R-3 MgPdF6(21-3-2) on P42/mnm MgF2(110) | r²SCAN+rVV10 | work per unit area to separate the interface into two free surfaces: 0.85 J m-2 | shortest film–substrate distance: 1.91 angstrom | interface dipole Δ: -0.32 eV
F-43m copper(I) chloride (110) grown on F-43m SiGe(110) | HSE06 (remark: this method missed its lab check) | valence band step from SiGe to CuCl: -2.42 eV | conduction band step from SiGe to CuCl: -1.09 eV
P-6m2 niobium nitride (10-10)/R-3m RbNdSe2(10-14) junction | r²SCAN+rVV10 (remark: this method failed a lab check: work of separation) | work per unit area to separate the interface into two free surfaces: 0.47 J m-2
F-43m aluminum antimonide (110) covered by I4/mmm hafnium dihydride (101) | r²SCAN+rVV10 with HSE06 band edges (remark: this method failed a lab check: a barrier's change between two metals on one substrate) | electron Schottky barrier: 0.84 eV | hole Schottky barrier: 0.72 eV